{"compound": "ruthenium (Ru)", "space_group": "#194", "system": "cleavage fracture on a (0001) plane decorated with Ti_Ru substitutional defects, 3.95 Ti per nm² or 1 per 4 primitive cells of the plane, neutral cell, cut between atomic planes 2.13 Å apart", "method": "PBEsol on rescaled r²SCAN geometries", "remark": "the same calculation in r2SCAN missed its lab check", "change in the relaxed work of separation per Ti atom (its segregation energy from the crystal to the new surface, negative if it embrittles) [eV]": -0.29, "relative change in the relaxed work of separation (from the pure crystal's) [%]": -3.0}